Calculated properties

Task: estimate the PET-OMat-S (machine-learned potential) result for YCuSTe (space group R$\bar{3}$m).
Answer: ΔH$_{f}$ -1.13 eV/atom

Q: What does WC give for In$_{4}$SnSb$_{2}$Se (space group Aem2) (remark: doubtful: it includes the strain energy of another functional's geometry)?
A: The total-energy difference E − E(ordered I$\bar{4}$2m) is 14.62 meV per atom.

Task: estimate the DFT-r2SCAN result for Zr$_{2}$Co$_{2}$Li (space group Immm) (under uniaxial strain of -2% in the [010] direction).
Answer: atomic volume 15.5 Å³ per atom

Q: What does HSE06+D3 give for Zr$_{2}$TiS$_{3}$Se$_{3}$ (space group R3)?
A: The unit cell dimension a is 6.297 Å, the cell parameter along the c axis is 18.34 Å, the density is 4.457 g/cm³, the average nearest-neighbor distance ⟨d$_{NN}$⟩ is 2.503 Å, the shortest S nearest-neighbour distance is 2.447 Å and the distance from sulfur to the furthest atom in its first coordination sphere is 2.535 Å.